At the TASK level, a vacant O site with nitrogen introduced, located close to where amorphous Al$_2$O$_3$ meets the (001) face of bixbyite In$_2$O$_3$ (distance to interface 1: 4.7 Å, bixbyite In$_2$O$_3$ side) (remark: one site in one model; a metastable level in HSE06; the same calculation in HSE06 missed its lab check) shows an E(+2/+1) − E$_V$ in bixbyite In$_2$O$_3$ of 0.84 eV and an E(+1/0) − E$_V$ in bixbyite In$_2$O$_3$ of 0.48 eV.